r2SCAN+U gives SrTiV₃O₁₀ (P1̄) (remark: the magnetic order is undecided) a net spin moment of 0.07 Bohr magnetons per atom.
r2SCAN+rVV10 gives NdMo₆Se₈ (R3̄) (remark: 4f moments left out) a net spin moment of 0.00 Bohr magnetons per atom.
r2SCAN0 predicts that trirutile-type Li₂TiF₆ has a net spin moment of 0.00 Bohr magnetons per atom.
r2SCAN+U predicts that BaY₂CoO₅ (Immm) has a net spin moment of 0.00 Bohr magnetons per atom.
DFT (r2SCAN) gives GaSbO₄ (P2₁/c) a net spin moment of 0.00 Bohr magnetons per atom.
r2SCANh gives ordered InAs₀.₂₅P₀.₇₅ (Amm2) a net spin moment of 0.00 Bohr magnetons per atom.
optB86b-vdW predicts that ZrSb2H (R3m) has a net spin moment of 0.00 Bohr magnetons per atom.
HSE06+D3 predicts that YInS₃ (Cmc2₁) has a net spin moment of 0.00 Bohr magnetons per atom.
DFT (r2SCAN) predicts that Nb₂CuSi₂ (Immm) has a net spin moment of 0.00 Bohr magnetons per atom.
DFT (r2SCAN) gives Nb4Pd5 (I4/mmm) a net spin moment of 0.00 Bohr magnetons per atom.
DFT (r2SCAN) predicts that ZrCd (P4/nmm) has a net spin moment of 0.00 Bohr magnetons per atom.
r2SCAN+U gives YMnW₂O₈ (P1̄) a net spin moment of 0.00 Bohr magnetons per atom.
DFT (r2SCAN) predicts that RaMnPF (P4/nmm) has a net spin moment of 0.00 Bohr magnetons per atom.
r2SCAN+rVV10 gives PbGeS₃ (P2₁/c) a net spin moment of 0.00 Bohr magnetons per atom.
r2SCAN+rVV10 gives Na₂ReBr₆ (P2₁/c) a net spin moment of 0.00 Bohr magnetons per atom.
r2SCAN+rVV10 gives Ni₄Sb₃Se₅ (R3) a net spin moment of 0.00 Bohr magnetons per atom.
DFT (r2SCAN) gives ZrVO₄ (I4₁/a) a net spin moment of 0.17 Bohr magnetons per atom.
DFT (r2SCAN) predicts that Ta2Re (P-3m1) has a net spin moment of 0.00 Bohr magnetons per atom.
HSEsol gives stannite Cu₂CdSiTe₄ a net spin moment of 0.00 Bohr magnetons per atom.
DFT (r2SCAN) predicts that Mn₂RhSn₃ (Cmmm) has a net spin moment of 0.00 Bohr magnetons per atom.
hybrid DFT (HSE06) predicts that CsCdP (P6₃/mmc) has a net spin moment of 0.00 Bohr magnetons per atom.
r2SCAN+rVV10 gives ordered Sr₀.₈Ca₀.₂Te (I4/m) a net spin moment of 0.00 Bohr magnetons per atom.
DFT (r2SCAN) predicts that LiCo₃Ga₄ (Pmmm) has a net spin moment of 0.00 Bohr magnetons per atom.
DFT-PBEsol predicts that Co₄ZnGa₁₁ (P2/m) has a net spin moment of 0.00 Bohr magnetons per atom.
DFT (r2SCAN) gives AgBC₄N₄ (P4̄3m) a net spin moment of 0.00 Bohr magnetons per atom.
r2SCANh gives marcasite-type RuTe₂ a net spin moment of 0.00 Bohr magnetons per atom.
hybrid DFT (HSE06) gives ZnAl2O4 spinel (Fd-3m) a net spin moment of 0.00 Bohr magnetons per atom.
DFT (r2SCAN) gives ThMo2Si2C (P4/mmm) a net spin moment of 0.00 Bohr magnetons per atom.
r2SCAN+rVV10 predicts that K3TiSe3 (P21/c) (remark: the magnetic order is undecided) has a net spin moment of 0.00 Bohr magnetons per atom.
r2SCAN+U predicts that Ba3NiO4 (R-3) has a net spin moment of 0.00 Bohr magnetons per atom.
DFT-PBEsol predicts that KTbTe₄ (P4/nbm) (remark: 4f moments left out) has a net spin moment of 0.00 Bohr magnetons per atom.
DFT (r2SCAN) gives La₂Pd₂O₅ (P4₂/m) a net spin moment of 0.00 Bohr magnetons per atom.